Simulation summary

## removal of one hydrogen atom from an isolated V(O)H molecule to leave VO
PBE0-D3(BJ)//ωB97X-D3(BJ) results
remark: not checked against measurements
bond dissociation energy (BDE) at 0 K: 2.30 eV

## RuCl3 adsorbed on CsCl-type RuSi(110) with Ru/Si termination
rev-vdW-DF2 results
change in zero-point energy upon adsorption: 0.05 eV
q_ads (Bader): -1.01 e
adsorption-induced work function change at a coverage of one adsorbate per 0.97 nm²: 0.89 eV
wavenumber of the stiffest harmonic adsorbate mode: 351 cm-1

## amorphous InGaZnO4 of low density (4.75 g/cm³), Zn atom (bonded to 4 O; 2.41 Å from the defect) at interstitial H (charge +1; as a hydroxyl; nearest metals Zn at 2.4 Å, In at 2.5 Å, Zn at 2.8 Å, Zn at 2.9 Å and Ga at 3.2 Å)
LAK on r²SCAN geometries results
remark: such values missed their lab check; a learned potential made the glass; includes a lasting rearrangement of the glass
⁶⁷Zn quadrupole coupling C_Q (eQV_zz/h): -29.6 MHz

## the reaction AlH3(N(CH3)3)* → AlH2(N(CH3)3)* + H* on Al-terminated RuAl(100) precovered with 1.9 tmm per nm², 1.07 nm² cell, tmm: trimethylenemethane
harmonic transition-state theory on r²SCAN+rVV10//rev-vdW-DF2 results
remark: the same calculation in rev-vdW-DF2 missed its lab check on clean surfaces' barriers; may be too fast, as any rise to the separated fragments isn't counted
log10(k_1/s⁻¹), forward step, T = 200 °C: 2.7
log10(k_1/s⁻¹), forward step, T = 300 °C: 4.5
log10(k_1/s⁻¹), forward step, T = 400 °C: 5.8
log10 of the reactive sticking probability at 300 °C, assuming no blocking by the layer: 0.0

## gaseous InCl2(NEtMe)⁺, doublet, cation of: dichloro(ethylmethylamido)indium
ωB97X-D3(BJ) results
remark: the ion is at best metastable
Hirshfeld charge of the indium atom: 0.74 e
Hirshfeld charge per Cl atom: -0.14 e
Hirshfeld fragment charge q(NEtMe): 0.55 e
Hirshfeld atomic spin population of indium: 0.02
Hirshfeld atomic spin population of each Cl: 0.00
sum of Hirshfeld atomic spin populations over the ethylmethylamido ligand: 0.98

## Si-substituted α-PbO2-type TiO2 (1 Si_Ti per 8 f.u.), C2, fully optimized at zero pressure
r²SCAN+rVV10 results
remark: not checked against measurements; the α-PbO2-type cell's phonons weren't tested
min(a, b, c): 4.488 Å
second-largest lattice parameter: 4.833 Å
longest cell parameter: 5.425 Å
V_f.u.: 29.42 Å³
maximum displacement d_max from ideal sites: 0.16 Å

## alpha-Al2O3 (0001) bearing 15.3 bridging OH per nm², with 0.7 OH per nm² replaced by Cl, reaction OH(surface) + HCl(g) → Cl(surface) + H2O(g), lateral cell area of 1.37 nm²
RPBE//r²SCAN+rVV10 results
remark: not checked against measurements
average reaction energy from zero to this coverage: 0.35 eV

## a free-standing (111) film of 2 cation layers cut from polar orthorhombic (Pca21) Hf0.5Zr0.5O2, polar axis c, Hf and Zr in alternate planes, with 4 × (O replaced by 2 F) on each face per 45 Å² cell
one-shot HSE06 on r²SCAN+rVV10 orbitals and geometries results
remark: this method missed its lab check; it may have no barrier to the lower form; only metastable; the k-mesh can miss a band edge
IE from the bulk valence band edge (P⁺ face): 10.48 eV
depth of the bulk valence band maximum below the vacuum level of the negative polar face: 10.91 eV

## monoclinic HfO2 (P21/c), Cr on Hf's site, charge +1, spin 1/2, about C1 symmetry, nucleus: O with 1 Cr at 2.08 Å and 3 Hf at 2.17 to 2.44 Å, 2.08 Å from the atom with the most spin
HSE06 hybrid DFT results
site-projected net spin of p character (PAW sphere): -0.015 electrons

## Cl-Si(100) surface (2×1, 1 Cl on each dimer atom), etch step (*Si)2(*SiCl)SiCl + H2O(g) → (*Si)2(*SiCl)Si(OH) + HCl(g) (H2O replacing Cl), periodic slab with a lateral area of 1.18 nm²
r²SCAN+rVV10 results
Si-O distance at the transition state (a bond that the reaction forms): 1.81 Å
Cl-H distance at the transition state (a bond that the reaction forms): 1.92 Å
oxygen–hydrogen separation in the transition state for the bond that breaks: 1.01 Å
silicon–chlorine separation in the transition state for the bond that breaks: 2.73 Å

## a single Cu adatom on two layers of pseudomorphic Ag on W(110)
transition-state theory on RPBE with r²SCAN+rVV10's prefactor results
remark: not checked against measurements; the added element's arrangement is assumed; the prefactor is assumed, and may be tenfold off
exchange rate per path with a surface atom at 25 °C: 60000 s⁻¹
exchange rate per path with a surface atom at 100 °C: 2.1e+06 s⁻¹
exchange rate per path with a surface atom at 250 °C: 1.2e+08 s⁻¹
exchange rate per path with a surface atom at 400 °C: 1.2e+09 s⁻¹

## loss of one Cl atom from adsorbed MoCl5 to the surface, forming MoCl4* and Cl*, on Si-terminated MoSi2(112) in the tetragonal phase
RPBE//rev-vdW-DF2 results
remark: the top lies below the separated reactants or products
E_a from the adsorbed reactant: -0.14 eV
E_TS relative to the gas-phase reactant: -2.05 eV

## α-Si3N4 (P31c, #159), arsenic interstitial (As_{i})
r2SCAN meta-GGA results
Bader charge of the As atom in charge state +3: 1.31 e
Bader charge of the As atom in charge state +2: 0.93 e
Bader charge of the As atom in charge state +1: 0.41 e
Bader charge of the As atom in charge state 0: -0.06 e
Bader charge of the As atom in charge state -1: -0.51 e
Bader charge of the As atom in charge state -2: -1.03 e

## MoH2Cp2 adsorbed on Mo(110) precovered with 11.4 O per nm², simulation cell of 1.75 nm² in the surface plane
optB88-vdW//rev-vdW-DF2 results
remark: the same calculation in rev-vdW-DF2 missed its lab check on clean surfaces; the layer has a lower arrangement that the search missed
adsorbate binding energy (negative = attractive): -1.82 eV

## Rh(111) surface with an adatom, reaction Rh(HCOO)2* → Rh(HCOO)2(g) at the added Rh atom (originally bonded to 3 Rh), lateral cell area of 1.55 nm²
RPBE//r²SCAN+rVV10 results
remark: not checked against measurements; its electronic state is in doubt; r2SCAN+rVV10's magnetism here may be an artefact
energy required for desorption of the etch product: 2.17 eV

## gaseous IrCp(CO)(PMe3)⁻, doublet, anion of: carbonyl(cyclopentadienyl)(trimethylphosphine)iridium
ωB97X-D3(BJ) results
remark: the ion is at best metastable
Hirshfeld spin density on the CO ligand: 0.19
Hirshfeld spin population of coordinated trimethylphosphine: 0.13

## a-InZnO (In:Zn = 1:3), O atom (neighbours Zn at 1.87 Å (which has 3 O), Zn at 2.00 Å (5 O), Zn at 2.01 Å (4 O), In at 2.26 Å (6 O); 3.16 Å from the defect) at an O vacancy (charge 0; the missing O was bonded to 1 In and 3 Zn; nearest metals Zn at 1.7 Å, Zn at 1.8 Å, In at 2.0 Å, Zn at 2.4 Å and In at 3.3 Å)
r²SCAN with half a core hole results
remark: such values missed their lab check; a learned potential made the glass
shift in the O K-edge absorption threshold with respect to the same atom without the defect: -0.63 eV
O K-edge XAS spectral centroid relative to that of the same atom in the absence of the defect: 0.05 eV

## an isolated pair of neutral S and V atoms, lowest electronic state found, spin-unrestricted
scalar-relativistic r²SCAN results
difference between the numbers of majority- and minority-spin electrons at 0.6 Å: 3
difference between the numbers of majority- and minority-spin electrons at 0.8 Å: 3
difference between the numbers of majority- and minority-spin electrons at 0.9 Å: 5
difference between the numbers of majority- and minority-spin electrons at 1 Å: 5
difference between the numbers of majority- and minority-spin electrons at 1.1 Å: 5
difference between the numbers of majority- and minority-spin electrons at 1.2 Å: 3

## otherwise uncovered germanium (001) surface with 2×1 periodicity, reaction H* + H* → H2(g) (recombinative desorption) at the two atoms of one dimer (Ge-H and Si-H), 2.56 nm² slab cell
r²SCAN+rVV10 results
remark: other bonds change too; the surface rearranged as it relaxed
transition-state interatomic distance of the H–H bond made in the reaction: 1.06 Å
R(Ge-H) in the transition-state geometry, bond broken: 2.06 Å
R(Si-H) in the transition-state geometry, bond broken: 1.63 Å
minimum possible magnitude of the imaginary frequency at the saddle point: 954 cm-1

## diamond (C), substitutional nickel (Ni_{C}), μ_tot(q = +2) = 0 μB, μ_tot(q = +1) = 1 μB
HISS results
remark: such values missed their lab check
photoluminescence linewidth at 0 K for recombination of a conduction-band electron with the defect in charge state +2: 0.24 eV

## gaseous MoCl3I
ωB97X-D3(BJ) results
permanent dipole moment: 0.36 D

## La-Mo co-doped Pbcn HfO2 (6.25 cat.% La, 3.12 cat.% Mo), relaxed lattice parameters and positions (zero stress), one Hf29La2MoO64 SQS, no configurational averaging
r²SCAN+rVV10 results
remark: not checked against measurements
shortest pseudocubic lattice parameter: 4.987 Å
intermediate pseudocubic lattice parameter: 5.181 Å
longest pseudocubic lattice parameter: 5.636 Å

## a-In–Ga–Zn–O with cation ratio In:Ga:Zn = 5:1:6, O atom (neighbours Zn at 1.90 Å (which has 3 O), Zn at 2.00 Å (4 O), In at 2.05 Å (4 O); 2.77 Å from the defect) at an O vacancy holding one H (charge 0; as H on metal; the missing O was bonded to 1 In and 3 Zn; nearest metals Zn at 1.9 Å, Zn at 2.0 Å, In at 2.2 Å, Zn at 2.2 Å and Zn at 3.1 Å)
LAK on r²SCAN geometries results
remark: not checked against measurements; a learned potential made the glass; it may ionize in a larger cell; this form is never the stable one in HSE06
Fermi contact coupling A_iso of ¹⁷O: -58.3 MHz
smallest-magnitude ¹⁷O A-tensor principal component: -53.8 MHz
principal ¹⁷O hyperfine coupling constant of intermediate magnitude: -54.5 MHz
oxygen-17 principal hyperfine parameter A of largest magnitude: -66.7 MHz

## O-deficient, Co-doped monoclinic Hf0.5Zr0.5O2 (P21/c), 9.38% of cation sites holding Co and 4.69% of O sites empty for charge neutrality, relaxed lattice parameters and positions (zero stress), one Zr15Hf14Co3O61 SQS, no configurational averaging
r²SCAN+rVV10 results
remark: not checked against measurements
average ion-clamped dielectric constant ε_∞: 4.69

## gaseous CFBrI2, name: bromofluorodiiodomethane
ωB97M-V//ωB97X-D3(BJ) results
E(cation, rearranged minimum) − E(cation, neutral geometry): -0.31 eV
ΔE for anion relaxation from the neutral equilibrium structure: -0.78 eV

## the gas-phase dissociative ionization e⁻ + OsO2Cl → OsO2⁺ + Cl + 2 e⁻
ωB97M-V//ωB97X-D3(BJ) results
remark: not checked against measurements; spin-contaminated
thermochemical threshold E_th(0 K): 14.08 eV

## tetragonal CaZn2Ge2 (I4/mmm, #139), structure optimized with r2SCAN
r²SCAN + spin-orbit coupling + Boltzmann transport with a constant mean free path results
remark: the same calculation in r2SCAN missed its lab check
Hall carrier density at 295 K from the absolute value of the average Hall coefficient: 5.65 ×10²² cm⁻³
Hall mobility per nanometre of carrier mean free path (T = 295 K): 0.461 cm2/V·s

## Ca/Zr co-substituted wurtzite GaN with cation-site fractions of 8.33% Ca and 8.33% Zr, relaxed lattice parameters and positions (zero stress), one Ga40Ca4Zr4N48 SQS, no configurational averaging
DFT-LDA results
remark: not checked against measurements
longitudinal acoustic velocity along c (open circuit): 7.28 km/s

## short-circuited Mo(110)/Hf0.5Zr0.5O2(001)/Mo(110) capacitor with a polar Pca2_1 film, 8 cation layers, chemically ordered alloy, body-centered cubic Mo strained into lattice match with the film, sharp-interface monodomain model, P relative to Fm-3m fluorite, top-interface H excess of 1/2 per terminating cation, polarized from top to bottom
r²SCAN+rVV10 results
remark: not checked against measurements
out-of-plane internal field E_int in the film (positive if parallel to the polarization): -0.8 MV/cm

## orthorhombic YPtSn (Pnma, #62), after r2SCAN structural relaxation, unit cell with b < a < c
DFT (PBEsol) results
ballistic conductance per unit area across the (111) plane: 0.447 ×10¹⁵ S/m²

## adsorbed Mo monomer on Cl-modified Cu(100) (¼ ML Cl)
transition-state theory on RPBE results
remark: not checked against measurements; the added element's arrangement is assumed; the prefactor is assumed, and may be tenfold off
per-path rate constant for hopping in the lowest-barrier direction at 25 °C: 1.9e-19 s⁻¹
per-path rate constant for hopping in the lowest-barrier direction at 100 °C: 5e-13 s⁻¹
per-path rate constant for hopping in the lowest-barrier direction at 250 °C: 1.2e-05 s⁻¹
per-path rate constant for hopping in the lowest-barrier direction at 400 °C: 0.15 s⁻¹

## D022 NbPd3, structure optimized with r2SCAN
r²SCAN + Boltzmann transport with a constant relaxation time results
remark: this method missed its lab check on Hall coefficients for a constant mean free path
normal Hall coefficient at 295 K (low field along a, negative for n-type conduction): 2.66 ×10⁻¹⁰ m³/C
normal Hall coefficient at 295 K in a weak magnetic field parallel to c (negative for n-type conduction): 4.32 ×10⁻¹⁰ m³/C
low-field ordinary Hall constant at 295 K, averaged over field directions (positive if hole-like): 3.21 ×10⁻¹⁰ m³/C